DFT results

Cr$_{2}$GaC (P6$_{3}$/mmc), neutral point defect V$_\text{Cr}$, Cr-rich / DFT-r2SCAN / defect formation enthalpy ΔH$_{f}$ 2.24 eV
InMoO$_{4}$ (Cmmm), neutral point defect V$_\text{O}$, site 4i at 0 0.32 0, O-rich / r2SCAN+U / defect formation enthalpy ΔH$_{f}$ 4.60 eV
ordered GaAs$_{0.25}$P$_{0.75}$ (P$\bar{4}$3m), neutral point defect V$_\text{As}$, As-rich / DFT-r2SCAN / defect formation enthalpy ΔH$_{f}$ 3.90 eV
NiRhP (P4/nmm), neutral point defect V$_\text{Rh}$, Rh-rich / DFT-r2SCAN / defect formation enthalpy ΔH$_{f}$ 1.32 eV
spinel ZnCr$_{2}$Se$_{4}$, neutral point defect V$_\text{Se}$, Se-rich / DFT-r2SCAN / defect formation enthalpy ΔH$_{f}$ 3.09 eV
Sr$_{5}$CaO$_{6}$ (C2/m), neutral point defect V$_\text{Ca}$, Ca-rich / DFT-r2SCAN / defect formation enthalpy ΔH$_{f}$ 8.62 eV
Ba$_{5}$Ta$_{2}$O$_{9}$(O$_{2}$) (C2/c), neutral point defect V$_\text{Ta}$, Ta-rich / DFT-r2SCAN / defect formation enthalpy ΔH$_{f}$ 14.35 eV
rock-salt MnN, neutral point defect V$_\text{Mn}$, Mn-rich / DFT-r2SCAN / defect formation enthalpy ΔH$_{f}$ 1.95 eV
stannite-type Cu2HgSnTe4, neutral Cu vacancy (VCu), Cu-rich / r2SCAN+rVV10 / defect formation enthalpy ΔH$_{f}$ 0.28 eV
Zr6Rh7Al16 (Fm-3m), neutral Rh vacancy, site 4a at 0 0 0, Rh-rich / DFT-r2SCAN / defect formation enthalpy ΔH$_{f}$ 3.15 eV
MnRhP (P$\bar{6}$2m), neutral point defect V$_\text{P}$, site 1a at 0 0 0, P-rich / DFT-r2SCAN / defect formation enthalpy ΔH$_{f}$ 1.96 eV
Nb4GaC2P (P-6m2), neutral C vacancy, C-rich / DFT-r2SCAN / defect formation enthalpy ΔH$_{f}$ 1.87 eV
ZrGe (Pnma), neutral Zr vacancy, Zr-rich / DFT-r2SCAN / defect formation enthalpy ΔH$_{f}$ 3.24 eV
Dy4PdGa12 (Im-3m), neutral Dy vacancy, Dy-rich / DFT-r2SCAN / defect formation enthalpy ΔH$_{f}$ 3.19 eV
TbS$_{2}$ (P2$_{1}$/c), neutral point defect V$_\text{S}$, site 4e at 0.5 0.66 0.39, S-rich / DFT-r2SCAN / defect formation enthalpy ΔH$_{f}$ 0.48 eV
cubic Zn$_{3}$N$_{2}$, neutral point defect V$_\text{Zn}$, Zn-rich / DFT-r2SCAN / defect formation enthalpy ΔH$_{f}$ 2.27 eV
pyrochlore Y2Ti2O7 (Fd-3m), neutral O vacancy, site 48f at 0.42 0.12 0.12, O-rich / DFT-r2SCAN / defect formation enthalpy ΔH$_{f}$ 5.53 eV
BaHfSi3O9 (P-6c2), neutral Si vacancy (VSi), Si-rich / DFT-r2SCAN / defect formation enthalpy ΔH$_{f}$ 13.39 eV
Ba$_{3}$ZnNb$_{2}$O$_{9}$ (P$\bar{3}$m1), neutral point defect V$_\text{O}$, site 6i at 0.17 0.83 0.68, O-rich / DFT-r2SCAN / defect formation enthalpy ΔH$_{f}$ 5.89 eV
CrB$_{4}$ (Immm), neutral point defect V$_\text{Cr}$, Cr-rich / DFT-r2SCAN / defect formation enthalpy ΔH$_{f}$ 5.30 eV
Heusler Co$_{2}$ZrSn, neutral point defect V$_\text{Co}$, Co-rich / DFT-r2SCAN / defect formation enthalpy ΔH$_{f}$ 0.68 eV
τ7-Fe$_{2}$Al$_{3}$Si$_{3}$, neutral point defect V$_\text{Fe}$, site 4e at 0.17 0.12 0.23, Fe-rich / DFT-r2SCAN / defect formation enthalpy ΔH$_{f}$ 2.04 eV
Y$_{3}$GaO$_{6}$ (Cmc2$_{1}$), neutral point defect V$_\text{Y}$, site 8b at 0.19 0.39 0.05, Y-rich / DFT-r2SCAN / defect formation enthalpy ΔH$_{f}$ 13.34 eV
Ge(SeO$_{3}$)$_{2}$ (P2$_{1}$/c), neutral point defect V$_\text{Se}$, Se-rich / DFT-r2SCAN / defect formation enthalpy ΔH$_{f}$ 5.24 eV